Compound; Case; Functional; Remark; Result
hydroxylated m-HfO2(-111) with terminal and bridging OH coverages of 2.3 and 2.3 nm⁻²; "surface O atom (bonded to 2 H and Hf; donating an H bond to O; 0.1 Å above the adsorbate-free surface's top heavy atom) beside intact adsorbed HfBr4, adsorption density 0.76 nm⁻²"; r2SCAN+rVV10; "at best metastable, as a reacted form is lower; a bond of the surface opens"; "shortest O–H bond length 0.96 Å; length of the longest oxygen–hydrogen bond 0.99 Å; O–Hf bond length 2.26 Å; H···A contact length of the donated hydrogen bond (A = O) 1.75 Å"
α-Al2O3 (0001) (hydroxylated, bridging OH: 15.3 nm⁻²); "surface O atom (bonded to 2 H and 2 Al; donating an H bond to Cl, donating an H bond to O; level with the adsorbate-free surface's top heavy atom) beside intact adsorbed Si2Cl6, adsorption density 0.73 nm⁻²"; r2SCAN+rVV10; "partly dissociated, with a bond stretched by over 18%; a bond of the surface opens"; "shortest O–H bond length 1.00 Å; length of the longest oxygen–hydrogen bond 1.01 Å; shortest O–Al bond length 1.91 Å; length of the longest oxygen–aluminum bond 2.15 Å; H···A contact length of the donated hydrogen bond (A = Cl) 1.98 Å; H···A contact length of the donated hydrogen bond (A = O) 1.71 Å"